According to DFT-PBE, CuMg₂O₄Zn (P4mm) has a volume of 9.8 Å3/atom.